First-principles data

Calculations on Co on the Mg site in tetragonal magnesium germanium arsenide (I-42d) (1/8 substitution) with evGW@r2SCAN (remark: doubtful: the step to a band edge, which was taken from another method's bands, may not hold here) yield a calculated widest band gap in the vicinity of the Fermi level of 1.206 eV and a calculated HOMO-LUMO gap of 1.206 eV.
With r2SCAN meta-GGA, we obtain for Ba2UCoO6 (Fm-3m) a max. atomic spin moment m<sub>s</sub> of 2.568 μB.
With HSE06 hybrid DFT, we obtain for Se substituting for Te (site 1 of 2) in CdZn5S4Te2 (P3m1) (1 in 8) (remark: doubtful: it includes the strain energy of another functional's geometry) a substitution energy of -0.72 eV.
Calculations on tetragonal ordered CdSe<sub>0.5</sub>Te<sub>0.5</sub> (I-42d) with BLYP yield a calculated electronic band gap of 0.26 eV.
Calculations on the (11-20) surface of MgCdSSe (P3m1) (4.2 Å film) with DFT-LDA yield an electron affinity (EA) of 3.81 eV.
With DFT (PBEsol), we obtain for monoclinic Al<sub>6</sub>GaAg<sub>2</sub> (C2/m) a lowest optical phonon frequency at Γ (imaginary shown as negative) of 41.59 cm-1.
Calculations on the (110) surface of Co3PdNi2 (P4/mmm) (5.3 Å film) with r2SCAN meta-GGA yield a net magnetization of 1.33 μB per atom.
Calculations on hexagonal Ni<sub>2</sub>PdCo (P-6m2) with EAM (force field) yield a Voigt–Reuss–Hill shear modulus of 53.67 GPa, a VRH-averaged elastic modulus E of 144.1 GPa, an elastic tensor component C<sub>11</sub> of 241.0 GPa, an elastic tensor component C<sub>12</sub> of 135.7 GPa, an elastic tensor component C<sub>13</sub> of 94.19 GPa and an elastic tensor component C<sub>33</sub> of 244.9 GPa.
With HSE06 hybrid DFT, we obtain for a neutral H interstitial defect in rhombohedral tricalcium uranate (R-3) (periodic cell with 40 atoms) a calculated widest band gap in the vicinity of the Fermi level of 1.823 eV, a calculated HOMO-LUMO gap of 1.595 eV, a net spin magnetic moment per cell of 1 μB and a max. atomic spin moment m<sub>s</sub> of 0.830 μB.
With DFT (PBEsol), we obtain for a (10-10)-oriented hexagonal Al<sub>3</sub>RuSc<sub>2</sub> surface (P6<sub>3</sub>/mmc) (4.6 Å thin film) a density of states within about 0.2 eV of the Fermi energy of 0.756 states/eV per atom.
Calculations on a 2D sheet of orthorhombic VTe<sub>5</sub> (Cmcm) (1L) with r2SCAN+D3(BJ) yield a cleaving energy of 0.31 J m-2.
With HSE06 hybrid DFT, we obtain for monoclinic AgBa<sub>2</sub>B<sub>2</sub>S<sub>6</sub> (C2/m) a density of states within about 0.4 eV of the Fermi energy of 0.076 states/eV per atom.
Calculations on hexagonal Mn<sub>2</sub>HfO<sub>3</sub> (P-62c) with DFT (PBEsol) yield an average volume per atom of 11.0 Å^3/atom.
Calculations on F on the O site in trigonal Ru<sub>2</sub>SrO<sub>6</sub> (P-31m) (1/18 substitution) with r2SCAN+D3(BJ) (remark: doubtful: the cells may differ in a second way, such as a distortion that only some of them made, so their differences needn't come from the stated change) yield a substitution energy of -3.11 eV.
Calculations on a (10-10)-oriented hexagonal Ga<sub>3</sub>Rh<sub>2</sub>RuSc<sub>3</sub> surface (P-62m) (6.3 Å thin film) with BEEF-vdW (remark: doubtful: it includes the strain energy of another functional's geometry) yield a surface formation energy of 1.60 J m-2.
With DFT (PBEsol), we obtain for a neutral Ag vacancy in tetragonal AgIrRu<sub>6</sub> (P4/mmm) (32 atoms per supercell, pure elements as reference) a defect formation enthalpy ΔH<sub>f</sub> of 1.60 eV.
Calculations on a sheet of GaSF (Pnnm) (2 layers) with r2SCAN+D3(BJ) yield a calculated electronic band gap of 4.14 eV.
With DFT (PBEsol), we obtain for a neutral Y vacancy in trigonal Al<sub>3</sub>NiIr<sub>2</sub>Y<sub>3</sub> (P31m) (27 atoms per supercell, pure elements as reference) a defect formation enthalpy ΔH<sub>f</sub> of 3.97 eV.
With PET-OMat-S (machine-learned potential), we obtain for AuIn2 (I4/mcm) (remark: doubtful: it relaxed to a cell whose proportions differ from the given one's by over 8%) a Voigt–Reuss–Hill shear modulus of 10.50 GPa, a VRH-averaged elastic modulus E of 29.54 GPa, an elastic tensor component C<sub>11</sub> of 80.21 GPa, an elastic tensor component C<sub>12</sub> of 50.09 GPa, an elastic tensor component C<sub>13</sub> of 42.98 GPa and an elastic tensor component C<sub>33</sub> of 57.45 GPa.
Calculations on Sr on the Ca site in tetragonal CoCa<sub>2</sub>C (I-42d) (1/12 substitution) with HSE06 hybrid DFT yield a substitution energy of 0.28 eV.
With HSE06 hybrid DFT, we obtain for tetragonal Al<sub>8</sub>In (I4/mmm) a density of states within about 0.2 eV of the Fermi energy of 0.381 states/eV per atom.
With PET-MAD-S 1.6 (machine-learned potential), we obtain for a neutral W-on-Ga antisite in W2GaSi3 (P4mm) (24-atom cell, from the pure elements) a defect formation enthalpy ΔH<sub>f</sub> of 1.31 eV.
With rev-vdW-DF2, we obtain for a (100)-oriented film of NiTiSi<sub>2</sub> (thickness t ≈ 11 Å (ordered-cell indices), Ta substitution at the outermost Ti sites) an electron work function of 4.85 eV.
With HLE16, we obtain for a (100)-oriented triclinic copper niobate surface (P-1) (7.3 Å thin film) (remark: not the ground state) a valence band maximum below the vacuum level of 8.31 eV.